- Fe on Ga's site with added H near the interface of Si3N4 on the polar faces of GaN, 3.2 Å into the GaN from interface 1, the Ga face, (0001), of GaN against Si3N4: HSE (remark: one site in one model; not checked against measurements) H binding energy E_b (free-atom reference, E_F at the GaN VBM, positive = bound) 3.64 eV
- Si(111), with one H on each top Si atom, etch step (*Si)3Si(OCH3) + H2O(g) → (*Si)2Si(OCH3)(OH) + *SiH (H2O breaking the Si-Si back bond), 1.15 nm² cell: HSE06-D3(BJ)//r²SCAN+rVV10 (remark: not checked against measurements) energy of adsorption before reaction (negative = favourable) -0.27 eV, reaction energy ΔE_r (product relative to isolated reactants) 0.09 eV
- second intermediate in the aqueous cleavage of the Ge-Ge bond of Ge(GeH3)(OH)2-GeH3 (a cluster model of germanium) by OH⁻, no further explicit waters, etchant at 1 mol/L, associative path; at this point: with the bond broken and a new group on the center: ωB97M-V/SMD//B3LYP-D4 IAO charge on the central Ge atom 1.35 e, IAO partial charge of the leaving germanium atom -0.41 e
- cubic CoSi (P213, no. 198), S diffusing interstitially, under 1 bar each of H2S and H2, as if the solution stayed dilute and no compound formed: PBEsol + harmonic transition-state theory on rescaled r²SCAN geometries and vibrations (remark: not checked against measurements; the small cell strains the interstitial, raising its energy; the small cell strains the saddle, raising its energy) log10 P (permeability in atoms/m/s, T = 100 °C) -76.7, log10 P (permeability in atoms/m/s, T = 400 °C) -34.2, log10 P (permeability in atoms/m/s, T = 800 °C) -14.4
- hexagonal La2O3 (P-3m1, no. 164), complex formed by substitutional Si on the La site and substitutional Sr on the La site (SiLa–SrLa), in its lowest form at each charge: r²SCAN (remark: not checked against measurements) lowest principal elastic dipole moment at charge -2 and E_F = E_v (positive sign: defect expands the lattice) 1.2 eV, intermediate principal component of the defect elastic dipole in charge state -2, Fermi energy at the valence-band maximum, positive for a defect that expands the host 6.3 eV, largest principal value of the elastic dipole tensor in charge state -2 with the Fermi level at the VBM (positive for lattice expansion) 11.3 eV
- hydroxylated (0001) slab of wurtzite ZnO (bridging OH: 5.6 nm⁻²), surface O atom (bonded to Zn, and to C of the adsorbate; accepting an H bond from O; 0.6 Å above the adsorbate-free surface's top heavy atom) beside intact adsorbed hexafluoroacetylacetone (enol), coverage 0.92 per nm²: r²SCAN ΔSCF on r²SCAN+rVV10 geometries (remark: its lab check passed, but had no case like this; the slab has an unscreened polarization field; a bond of the surface opens) ΔBE_final(O 1s) vs. substrate peak 1.06 eV
- HCl* on Al/Cu-terminated η2-CuAl(001), Miller indices in the b < c < a setting: optB88-vdW//rev-vdW-DF2 (remark: the same calculation in rev-vdW-DF2 missed its lab check) chemisorption or physisorption energy (negative if bound) -0.35 eV
- amorphous SiOCN containing 11 atomic percent hydrogen (modeled as Si40O40N18C10H14), reaction Si-C + CH3OH → Si-OCH3 + H-C of one molecule with one Si-C bond, at one 1.88 Å bond picked as typical, with the attacked Si bonded to 2 O, 1 N and 1 C, and the leaving C to 2 H and 2 Si at angles of 106°, 106° and 129° to the bond: transition-state theory on r²SCAN+rVV10 (remark: not checked against measurements; the glass is a bond-switching model; may be several orders of magnitude too high; no tunnelling or back reaction) log₁₀ k (k in s⁻¹, from the reactant complex, 25 °C) -16.7, log10 per-bond rate (s⁻¹, equilibrated with 1 bar of gas, 25 °C) -26.9
- HCl* → Cl* + H* on Al-terminated D0₂₃-ZrAl3(110): harmonic transition-state theory on rev-vdW-DF2 (remark: this method missed its lab check on barriers) log10 of the forward rate coefficient in s⁻¹ at 200 °C 11.8, log10 of the forward rate coefficient in s⁻¹ at 300 °C 11.7, log10 of the forward rate coefficient in s⁻¹ at 400 °C 11.7, log10 of the reverse reaction rate per site in s⁻¹ at unit coverages and 300 °C -2.9, log10 of the reaction probability per gas-surface collision at 300 °C -0.2
- an NbOI2-type monolayer of HfOCl2, in a form with no polar shift, on its own relaxed lattice: r²SCAN+rVV10 (remark: not checked against measurements; it has no polar well) ΔE relative to the polar phase 0.0 meV per 8-atom cell
- reaction SiI* + H* → HI* + Si* on Mo/Si-terminated tetragonal MoSi2(110): optB88-vdW//rev-vdW-DF2 (remark: the same calculation in rev-vdW-DF2 missed its lab check; no saddle was found on the path) E_max(proposed path) − ΣE(separately adsorbed reactants) 1.56 eV
- inward diffusion of Cl at the Co/Si-terminated CoSi2(110) surface, 1.2 Cl atoms/nm², from its most stable site on the surface to that up to 2.15 Å deep: r²SCAN+rVV10 on rescaled rev-vdW-DF2 geometries (remark: not checked against measurements; a lower route may have been missed; the saddle leads to a state with a displaced host atom) ZPE-uncorrected overall barrier 7.09 eV
- Si vacancy with added 4 H near the interface of pseudomorphic Si0.75Ge0.25 on Si(001), 3.4 Å into the Si0.75Ge0.25 from interface 1: HSE (remark: one site in one model; not checked against measurements) passivation reaction energy relative to H2 molecules, with the Fermi level at Si0.75Ge0.25 midgap (negative if exothermic) -2.65 eV
- isolated Co adatom at the A-type step (square microfacet) of Pd(111): RPBE (remark: the adatom is metastable, as it's lower once it enters or rearranges the surface; the slab's magnetism may be an artefact) ΔE(terrace → step foot) -0.833 eV
- Dy-substituted wurtzite AlN (25% cation-site substitution), stress-free, one quasi-random Al36Dy12N48 cell, lowest unconstrained path found for polarization reversal in 48 formula units: r²SCAN+rVV10 (remark: 4f levels left out) volume per cation site at the transition state 24.39 Å^3, lattice parameter ratio c/a of the transition-state structure 1.582, calculated band gap (at the transition state) 3.24 eV
- the reaction Al(C2H5)3(g) + 1/3 [CuI]3(g) → Cu(s) + Al(C2H5)2I(g) + 1/2 C2H4(g) + 1/2 C2H6(g): CCSD(T) with measured sublimation enthalpies enthalpy change of the reaction at 298 K -0.61 eV
- gaseous SnMe3(GeH3), name: (germyl)trimethyltin: binary-encounter-Bethe (BEB) theory on G0W0 levels//ωB97X-D3(BJ) (remark: this method missed its lab check) maximum of the total ionization cross section σ_ion(E) for electron collisions 19.3 Å²
- *HCOOH → *COOH + *H on CO*-precovered Ir(111), 7.8 CO* nm⁻², 1.03 nm² cell: RPBE//rev-vdW-DF2 (remark: the layer rearranges into a higher form than its reference, and a lower one may exist; any barrier to entering the layer is left out; the saddle is mainly another motion than the bond's breaking) apparent activation energy relative to the gas-phase reactant 1.54 eV
- 2H-MoTe2, substitutional Ge on the Mo site (GeMo), with the pure elements as reservoirs: rev-vdW-DF2 with HSE06 band edges (remark: not checked against measurements) midgap formation energy 2.80 eV, stable charge state q at midgap E_F -1 e
- gas-phase ligand exchange TaH3Cp2 + Zn(C2H5)2 → TaH2(C2H5)Cp2 + ZnH(C2H5): transition-state theory with Eckart tunneling on ωB97M-V//ωB97X-D3(BJ) (remark: not checked against measurements; part of the path wasn't followed, so the barrier may be higher) log10 of the bimolecular rate constant in cm³/(molecule·s) at 100 °C (high-pressure limit) -29.0, log10 of the bimolecular rate constant in cm³/(molecule·s) at 200 °C (high-pressure limit) -26.3, log10 of the bimolecular rate constant in cm³/(molecule·s) at 300 °C (high-pressure limit) -24.5, log10 of the bimolecular rate constant in cm³/(molecule·s) at 400 °C (high-pressure limit) -23.3
- clean MgO(100), surface Mg atom (bonded to 5 O, and to F of the adsorbate; 2.2 Å below the adsorbate-free surface's top heavy atom; one of 2 alike) beside reacted hexafluorobutadiene (split into C4F5 (on Mg and O) and F (on Mg)), coverage 0.71 per nm²: r²SCAN ΔSCF on r²SCAN+rVV10 geometries (remark: its lab check passed, but had no case like this; its calibration, in a metal, may not carry over; other products may be lower) Mg 2p3/2 binding energy (referenced to the vacuum level of the adsorbate-free surface, calibrated to one measured line) 53.54 eV
- cubic SrTiO3 (Pm-3m) doped with Cl on 2.08% of the O sites (1.0×10²¹ cm⁻³), periodic array of neutral dopants, at the undoped r2SCAN lattice, no spin-orbit coupling: TASK on r²SCAN geometries (remark: the same calculation in HSE06 missed its lab check; forms that distort the whole host were lower) height of the Fermi level above the valence band top 2.970 eV, optical m* for n-type carriers 0.767 m₀, ħω_p 1.37 eV
- amorphous indium zinc oxide with an atomic In:Zn ratio of 2:1, O atom (bonded to 3 In; 2.77 Å from the defect) at an O vacancy (charge +2; the missing O was bonded to 2 In and 1 Zn; nearest metals In at 2.4 Å, Zn at 2.6 Å, In at 2.8 Å, In at 3.0 Å and In at 3.1 Å): HSE06 on r²SCAN geometries (remark: such values missed their lab check; a learned potential made the glass) ¹⁷O quadrupolar coupling constant C_Q 3.37 MHz
- amorphous indium gallium oxide with an atomic In:Ga ratio of 1:1, O atom (bonded to 1 In and 2 Ga; 3.14 Å from the defect) at an O vacancy holding one H (charge +1; as H on metal; the missing O was bonded to 1 In and 2 Ga; nearest metals Ga at 1.9 Å, In at 2.3 Å, Ga at 2.8 Å, In at 3.5 Å and In at 3.6 Å): r²SCAN (remark: such values missed their lab check; a learned potential made the glass) ¹⁷O quadrupolar coupling constant C_Q -5.75 MHz, quadrupolar asymmetry 0.73